We ran r2SCAN on AlNiPd₆ [P4/mmm] and found that its volume is 14.2 Å³/atom.